{"compound": "CuFe4Ni3", "space_group": "Cmmm", "method": "PBEsol+DMFT", "largest lasting moment of a d shell in the paramagnet [μB]": 2.095, "largest instantaneous moment of a d shell [μB]": 2.506}
{"compound": "Ir3Mn", "space_group": "I4/mmm", "method": "PBEsol+DMFT", "largest lasting moment of a d shell in the paramagnet [μB]": 2.541, "largest instantaneous moment of a d shell [μB]": 3.049}
{"compound": "CoNi2Cu", "space_group": "P4/mmm", "system": "Au substituting for Cu, 1 in 8", "method": "PBEsol+DMFT", "largest lasting moment of a d shell in the paramagnet [μB]": 1.127, "largest instantaneous moment of a d shell [μB]": 1.693}
{"compound": "MnFeCo2", "space_group": "P4/mmm", "system": "Ni substituting for Fe, 25% Ni", "method": "PBEsol+DMFT", "largest lasting moment of a d shell in the paramagnet [μB]": 3.336, "largest instantaneous moment of a d shell [μB]": 3.545}